First-principles data

MgHf₂C (space group P6₃/mmc), neutral hafnium vacancy (V_Hf), 32-atom host supercell
functional: rev-vdW-DF2
average DOS within approximately ±0.4 eV of the Fermi level: 0.661 states/eV per atom

TiHf2NbC4 (space group P2/m), neutral Hf-on-Nb antisite, 32-atom cell
functional: HSE12s
average DOS within approximately ±0.4 eV of the Fermi level: 0.145 states/eV per atom

Ti₄Fe₃Pd (space group P4/mmm), ruthenium on the iron site (Ru_Fe) (site 1 of 3), 1 out of 12
functional: DFT-PBEsol
average DOS within approximately ±0.4 eV of the Fermi level: 0.886 states/eV per atom
degree of spin polarisation around E_F: 10.03 %
net spin magnetic moment per cell: 1.373 μ_B
highest spin magnetic moment among all atomic sites: 0.560 μ_B

Ca₂Au₃InAl₄ (space group P4̄m2)
functional: DFT-r2SCAN
average DOS within approximately ±0.4 eV of the Fermi level: 0.395 states/eV per atom

ScPtPd₆ (space group P4/mmm), neutral palladium-on-platinum antisite defect (Pd_Pt), 32-atom host supercell
functional: DFT-r2SCAN
average DOS within approximately ±0.4 eV of the Fermi level: 1.107 states/eV per atom

Sc5GeS5 (space group C2/m), N substituting for S (site 2 of 3), 1 in 20
functional: DFT (LDA)
average DOS within approximately ±0.4 eV of the Fermi level: 0.205 states/eV per atom

BaPt₄In (space group F4̄3m), cesium on the barium site (Cs_Ba), 1 out of 4
functional: DFT-HSE06
average DOS within approximately ±0.4 eV of the Fermi level: 0.295 states/eV per atom

Cu₄Al (space group P2₁3), lead on the aluminum site (Pb_Al), 1 out of 8
functional: r²SCAN+SOC
average DOS within approximately ±0.4 eV of the Fermi level: 0.236 states/eV per atom

ordered Mn₃Ge₀.₅Sn₀.₂₅Si₀.₂₅ (space group Fm3̄)
functional: DFT-HSE06
average DOS within approximately ±0.4 eV of the Fermi level: 0.402 states/eV per atom
degree of spin polarisation around E_F: -39.18 %
highest spin magnetic moment among all atomic sites: 3.983 μ_B

ZrSnS₂Se₂ (space group P1̄), aluminum on the tin site (Al_Sn), 1 out of 4
functional: rVV10
average DOS within approximately ±0.4 eV of the Fermi level: 0.378 states/eV per atom

ordered Hf₀.₅Ti₀.₅Ag₅ (space group I4/mmm)
functional: DFT-HSE06
average DOS within approximately ±0.4 eV of the Fermi level: 0.470 states/eV per atom
highest phonon frequency at q = 0 for the cell used in the calculation: 238.3 cm^-1
mixing enthalpy with respect to P4/mmm HfAg₅ and P4/mmm TiAg₅: -5.665 meV per atom

Ti2V5W5 (space group P3m1)
functional: DFT-HSE06
average DOS within approximately ±0.4 eV of the Fermi level: 0.908 states/eV per atom

CaCu₂Sb₂O₄Se₂ (space group I4/mmm), neutral copper-on-antimony antisite defect (Cu_Sb), 44-atom host supercell
functional: HSE06+D3(BJ)
average DOS within approximately ±0.4 eV of the Fermi level: 0.250 states/eV per atom

Rh2Ga5 (space group P-1), neutral Ga vacancy (12-fold site), 28-atom cell
functional: DFT-HSE06
average DOS within approximately ±0.4 eV of the Fermi level: 0.192 states/eV per atom

Ti₈FeCoRh₂ (space group I4/mmm)
functional: DFT-r2SCAN
average DOS within approximately ±0.4 eV of the Fermi level: 0.781 states/eV per atom
mixing enthalpy with respect to P4/mmm Ti₄CoRh and P4/mmm Ti₄FeRh: -0.544 meV per atom

Mn₃Ga (space group P2₁/m), lead on the gallium site (Pb_Ga), 1 out of 8
functional: DFT-r2SCAN
remark: doubtful: the cell isn't fully relaxed
average DOS within approximately ±0.4 eV of the Fermi level: 0.722 states/eV per atom
degree of spin polarisation around E_F: 2.52 %
net spin magnetic moment per cell: 0.142 μ_B
highest spin magnetic moment among all atomic sites: 3.915 μ_B

Y₆Au₅Sn (space group Cmmm)
functional: HISS
average DOS within approximately ±0.4 eV of the Fermi level: 0.441 states/eV per atom

Ti₄AuAsN₂ (space group P6̄m2), tin on the arsenic site (Sn_As), 1 out of 4
functional: rMS-RPBEl
average DOS within approximately ±0.4 eV of the Fermi level: 0.552 states/eV per atom

Fe5Co2Ni (space group I4/mmm), neutral Fe vacancy (next to 8 Fe), 32-atom cell
functional: DFT-r2SCAN
average DOS within approximately ±0.4 eV of the Fermi level: 0.617 states/eV per atom
degree of spin polarisation around E_F: -54.24 %
net spin magnetic moment per cell: 73.3 μ_B
highest spin magnetic moment among all atomic sites: 3.140 μ_B

Ti₂MnPd₃Cd₂ (space group Fmmm)
functional: DFT-r2SCAN
remark: doubtful
average DOS within approximately ±0.4 eV of the Fermi level: 0.755 states/eV per atom
degree of spin polarisation around E_F: -39.12 %
highest spin magnetic moment among all atomic sites: 3.680 μ_B

Ti4Co7Ge6 (space group Im-3m), Nb substituting for Ti, 1 in 8
functional: SG4
average DOS within approximately ±0.4 eV of the Fermi level: 0.813 states/eV per atom

ordered Sn₀.₅Ge₀.₁₂₅Si₀.₃₇₅ (space group R3m), neutral silicon vacancy (V_Si) (next to 3 Ge and 1 Si), 32-atom host supercell
functional: DFT-r2SCAN
remark: doubtful: the average over energy may be far from the value at the Fermi level itself, and can even change the other way
average DOS within approximately ±0.4 eV of the Fermi level: 0.204 states/eV per atom

MoPt2Si3 (space group Pmc21), neutral Pt vacancy (10-fold site), 24-atom cell
functional: DFT-HSE06
average DOS within approximately ±0.4 eV of the Fermi level: 0.200 states/eV per atom

La₂Zn₃Al₆ (space group P31m), hafnium on the lanthanum site (Hf_La), 1 out of 6
functional: DFT-r2SCAN
average DOS within approximately ±0.4 eV of the Fermi level: 0.247 states/eV per atom

Pt2Sn3 (space group P63/mmc), V substituting for Sn (6-fold site), 16.7% V
functional: WC
average DOS within approximately ±0.4 eV of the Fermi level: 0.581 states/eV per atom
degree of spin polarisation around E_F: 22.01 %
net spin magnetic moment per cell: 1.783 μ_B
highest spin magnetic moment among all atomic sites: 2.028 μ_B

Sc3Hf2ZrN6 (space group C2/m), neutral Sc vacancy (site 1 of 2), 36-atom cell
functional: DFT-r2SCAN
average DOS within approximately ±0.4 eV of the Fermi level: 0.198 states/eV per atom

MnPtCo₂Ni₄B₈ (space group Cm)
functional: LAK
average DOS within approximately ±0.4 eV of the Fermi level: 0.389 states/eV per atom

Ti₃AlC (space group R3̄m), rhenium on the aluminum site (Re_Al), 1 out of 7
functional: DFT-HSE06
average DOS within approximately ±0.4 eV of the Fermi level: 0.405 states/eV per atom

Pt5NiP (space group P4/mmm), Cu substituting for Ni, 1 in 4
functional: DFT-PBEsol
average DOS within approximately ±0.4 eV of the Fermi level: 0.989 states/eV per atom
degree of spin polarisation around E_F: -21.80 %
highest spin magnetic moment among all atomic sites: 0.675 μ_B

Hf6BGe2 (space group P31m), neutral Hf vacancy (14-fold site), 27-atom cell
functional: DFT-PBEsol
average DOS within approximately ±0.4 eV of the Fermi level: 0.740 states/eV per atom

La₃Ru₂Zn₉ (space group C2/m)
functional: DFT-r2SCAN
average DOS within approximately ±0.4 eV of the Fermi level: 0.604 states/eV per atom

Cr3Fe3GeAs2 (space group P31m)
functional: DFT-r2SCAN
average DOS within approximately ±0.4 eV of the Fermi level: 0.996 states/eV per atom
degree of spin polarisation around E_F: -11.09 %
highest spin magnetic moment among all atomic sites: 2.792 μ_B